Calculated properties

cubic MoRu$_{2}$Al in #225, keeping the TaRu$_{2}$Al lattice
functional: DFT-PBE
remark: without LO-TO splitting
highest Γ-point phonon frequency: 285 cm⁻¹